Simulation summary

| Crystal | Space group | Functional | Result |
|---|---|---|---|
| ordered K0.5Li0.5F | I-42d, no. 122 | r²SCAN0 | atomic volume 14 Å3/atom |
| Sc3CNF2 | R3m | r²SCAN+rVV10 | formation energy per atom -2.6 eV/atom |